Crystal & Space group & Theory & Lattice parameter a [angstrom] & c-axis lattice parameter [angstrom] & lab value \\
\hline
YPtAs & P6₃/mmc, No. 194 & r²SCAN & 4.267 & 15.37 & a = 4.25, c = 15.165 Å (AlB2-derivative) \\